[ωB97M-V/SMD//B3LYP-D4 with no outer waters] water-solvated [Sb(H3SiO4)(OH)2] complex, trigonal pyramidal, singlet, ligand bound by 1 O, protonated at O ×3; ligand, in any protonation state: silicate: WBI(Sb–O_ligand) = 0.65, Sb-OH bond order (Wiberg) = 0.70